Calculated properties

Crystal & Space group & System & Theory & Magnetic moment [μB per atom] \\
\hline
Cr1 Ir3 & Pm$\bar{3}$m, cubic & under +2.25% shear between [110] and [001] & HSE06 hybrid DFT & 0.38 \\
Cl6 Cu1 Mn1 Tl2 & C2/m, monoclinic & parallel spins & HSE12 & 0.40 \\